DFT results

[r2SCAN meta-GGA] Bi2Ba3O7(103) (I4/mmm), outermost layer half a plane of O, subsurface BiO, O and Ba and, on the other side, outermost layer half a plane of O, subsurface Ba: mean surface energy = 0.72 J/m², mean tensile surface stress averaged over directions = 0.7 N/m
[r2SCAN meta-GGA] AlNi2Dy2(101) (Immm), outermost layer Al, subsurface Dy and, on the other side, outermost layer Dy, subsurface 2 Ni: mean surface energy = 1.65 J/m², mean tensile surface stress averaged over directions = 1.3 N/m
[r2SCAN meta-GGA] Sn2Ta(001) (Fddd), outermost layer Sn, subsurface Ta and, on the other side, outermost layer 2 Sn, subsurface Sn: mean surface energy = 1.13 J/m², mean tensile surface stress averaged over directions = 1.3 N/m
[r2SCAN meta-GGA] Ru3Nb2Ge2(10-11) (R3m), outermost layer half a plane of Ge, subsurface Ru, Nb, Ru, Ge and Ru and, on the other side, outermost layer half a plane of Ge, subsurface Nb: mean surface energy = 2.40 J/m², mean tensile surface stress averaged over directions = 2.6 N/m
[r2SCAN meta-GGA] Al4HfC4(0001) (P-3m1), outermost layer Al, subsurface C, Al and C: mean surface energy = 1.19 J/m², mean tensile surface stress averaged over directions = 2.6 N/m
[r2SCAN meta-GGA] stannite copper zinc germanium selenide(110), outermost layer Cu2Se2, subsurface ZnGeSe2 and, on the other side, outermost layer ZnGeSe2, subsurface Cu2Se2: mean surface energy = 0.48 J/m², mean tensile surface stress averaged over directions = 0.7 N/m
[r2SCAN meta-GGA] TiAlN2(001) (P4/mmm), outermost layer AlN, subsurface TiN and, on the other side, outermost layer TiN, subsurface AlN: mean surface energy = 1.45 J/m², mean tensile surface stress averaged over directions = 4.7 N/m
[r2SCAN meta-GGA] Ni2MnGa (I4/mmm), (101) surface, ending in Mn over Ni and, on the other side, ending in Ni over Ga: mean surface energy = 2.06 J/m², mean tensile surface stress averaged over directions = 2.5 N/m
[r2SCAN meta-GGA] Rh8Zn5B4 (Cmmm), (110) surface, ending in B over Rh and, on the other side, ending in Zn over Rh: mean surface energy = 1.86 J/m², mean tensile surface stress averaged over directions = 1.9 N/m
[r2SCAN meta-GGA] Ni20Y6P13(11-20) (P-6), outermost layer Y (out of YP), subsurface P (out of YP2), Ni, Ni, P, Ni and 2 Ni and, on the other side, outermost layer Ni, subsurface P, 2 Ni, YP (out of YP2), Ni, P (out of YP) and Ni: mean surface energy = 1.78 J/m², mean tensile surface stress averaged over directions = 0.4 N/m
[r2SCAN meta-GGA] MnCrV6(011) (Amm2), outermost layer 2 V, subsurface VMn and, on the other side, outermost layer 2 V, subsurface VCr: mean surface energy = 2.86 J/m², mean tensile surface stress averaged over directions = 0.4 N/m
[r2SCAN meta-GGA] ordered CuGaSe1.5S0.5(110) (C2), outermost layer Cu, subsurface Se and, on the other side, outermost layer Se, subsurface Ga: mean surface energy = 0.46 J/m², mean tensile surface stress averaged over directions = 0.2 N/m